Simulation summary

crystal & method & remark & E$_{th}$ (thermochemical, 0 K) [eV] \\
\hline
dissociative electron attachment to gas-phase SiH$_{2}$(SH) forming SH⁻ and SiH$_{2}$ & ωB97M-V//ωB97X-D3(BJ) & not checked against measurements & 0.48 \\
reaction MoOF$_{3}$(g) + e⁻ → MoOF$_{2}$⁺(g) + F(g) + 2e⁻ & r2SCAN-D4//ωB97X-D3(BJ) & not checked against measurements & 14.18 \\
the gas-phase dissociative electron attachment e⁻ + CdCl2 → CdCl + Cl⁻ & ωB97M-V//ωB97X-D3(BJ) & not checked against measurements & 0.38 \\
the gas-phase dissociative ionization e⁻ + SiF2(OSiH3) → SiF2⁺ + SiH3O + 2 e⁻ & B2GP-PLYP-D3(BJ)//ωB97X-D3(BJ) & not checked against measurements & 14.39 \\
gas-phase ion-pair dissociation e⁻ + MgBr$_{2}$ → MgBr⁺ + Br⁻ + e⁻ & CCSD(T)//ωB97X-D3(BJ) & not checked against measurements & 8.45 \\
gas-phase dissociative ionization e⁻ + AlCl2(NHtBu) → AlCl(NHtBu) + Cl⁺ + 2 e⁻ & B2GP-PLYP-D3(BJ)//ωB97X-D3(BJ) & not checked against measurements & 17.90 \\
gas-phase dissociative ionization e⁻ + TiCp(OH) → Ti(OH) + Cp⁺ + 2 e⁻ & CCSD(T)//ωB97X-D3(BJ) & not checked against measurements; a ground state's spin is unsure & 13.24 \\
gas-phase ion-pair formation e⁻ + GaH3(PMe3) → GaH2(PMe3)⁺ + H⁻ + e⁻ & ωB97M-V//ωB97X-D3(BJ) & not checked against measurements & 7.90 \\